Simulation summary

1. Cd3ZnSe4 in R3m: PET-MAD-S 1.6 (machine-learned potential) shear modulus (VRH average) 17.65 GPa, Young's modulus (Voigt–Reuss–Hill average) 47.43 GPa, c11 76.60 GPa, c12 37.29 GPa, c13 34.69 GPa, c33 89.41 GPa